DFT results

crystal  space group  case  functional  remark  result  measured
yttrium zirconium oxide (Y₄Zr₃O₁₂)  P1̄  -  HSE06  -  cell volume per atom 13.2 A^3/atom  -
Y₄AgIn₃ intermetallic  P4/mmm  -  r²SCAN  -  E_f -0.54 eV per atom  -
Sc2(SeO3)2(SeO4)  P21/c  -  r2SCAN+rVV10  -  E_f -1.89 eV per atom  -
alpha-lithium aluminate  -  -  r2SCANh  without LO-TO splitting  ω_max(Γ) 740 cm-1  -
lanthanum indium nitride (La₂InN)  Cmcm  temperature: 300, mass of: N, mass: 127.6  Boltzmann equation in the hybrid HSE06, with N's mass set to 127.6  -  average fractional linewidth Γ/ω at T = 300 K from the HSE06 phonon BTE with a fictitious mass for one atomic species 2.68 %; wave-like tunneling fraction of κL at 300 K from the HSE06 Boltzmann transport equation with one element's atomic mass altered 6.45 %; proportion of heat-carrying phonon scattering due to 4-phonon interactions at 300 K (Peierls-Boltzmann equation, HSE06 hybrid functional, one element assigned a different mass) 12.9 %; phonon mean free path at 50% cumulative lattice thermal conductivity at 300 K (BTE, HSE06, one element's mass changed) 11.0 nm  -
CuBS2  I-42d  (110) surface  r²SCAN  -  ionisation energy 5.54 eV  -
sulvanite-type copper tantalum selenide  -  -  r²SCAN  -  total magnetic moment per atom 0.00 μB per atom  -
B3 Li2 Mn3 O9  P1  -  r2SCAN+U with the gap of HSE06, with independent particles  -  k (film, λ = 193 nm) 0.24; refractive index n of the film at 193 nm 1.90  -
zincblende beryllium selenide  -  -  HSE06  -  calculated smallest valence-to-conduction band separation at the same k-point 5.44 eV  smallest direct gap 5.5 eV (zincblende, direct gap at zone centre)
Cu1 Ge1 P1 S1  R3m  -  r2SCAN+rVV10  -  total magnetic moment per atom 0.00 μB per atom  -
Ba₂Rh₂Sn intermetallic  Immm  -  r²SCAN  -  density ρ 7.38 g/cm3; energy above the lowest-energy combination of other phases 52 meV atom⁻¹; E_coh per atom 4.09 eV per atom; D(EF) 0.88 per eV per atom  -
zirconium zinc oxide (Zr₄Zn₂O)  Fd3̄m  -  r²SCAN  -  spectral bandwidth of optical hyperbolicity 0.00 eV; CIELAB chroma 3; perceptual lightness L* 76; CIELAB red–green component 0.00; b* value -3; smallest principal value of ħω_p 1.57 eV  -